First-principles data

- BaCa$_{2}$Zn$_{3}$O$_{3}$S$_{3}$ in #146: WC (remark: doubtful: it includes the strain energy of another functional's geometry) E$_{mix}$ (ref. BaZnOS and CaZnOS, both P3m1) -6.585 meV/atom